We ran r2SCAN+rVV10 on the (102) surface of CuBS2 in P21/c and found that its surface energy is 0.35 J/m2. We ran r2SCAN on Na3CaTi4Si8O24 in P2 and found that its shear modulus is 61 GPa and its Young's modulus is 155 GPa. When BaSr7Si4Se6 in P21/m is calculated with HSE06, the computed band gap is 1.67 eV. We ran HSEsol on Sr7HgSc16Se32 in P1 and found that its formation energy is -1.98 eV/atom. When ThCu2In in Fm-3m is calculated with r2SCAN, the magnetic moment is 0.00 μB/atom. We ran r2SCAN on PdAsSe in P213 and found that its bulk modulus is 104 GPa. When Ti2GaGe2Sb in Cmcm is calculated with r2SCAN, the shear modulus is 80 GPa and the Young's modulus is 194 GPa. We ran the study of a defect (r2SCAN, along one configuration coordinate) on Ca on La's site in weberite-type La3TaO7 in Cmcm and found that its defect's Huang-Rhys factor is 35.8 and its room-temperature width of the acceptor's emission band is 0.77 eV.